C DB backed by three Si atoms near the interface of SiO2 with the polar faces of 4H-SiC, interface model 3, 0.8 Å into the 4H-SiC from interface 2, the C face, (000-1), of 4H-SiC against SiO2, total charge +1, reaction: C-H → bare C + H in a nearby bond | r²SCAN (remark: one path at one site in one model; the bonds that change differ from those named; the same calculation in HSE06 missed its lab check) | energy of the transition state relative to the neutral passivated site alone and a hole at the valence edge of 4H-SiC 3.40 eV | energy of the final state relative to the neutral passivated site alone and a hole at the valence edge of 4H-SiC 2.61 eV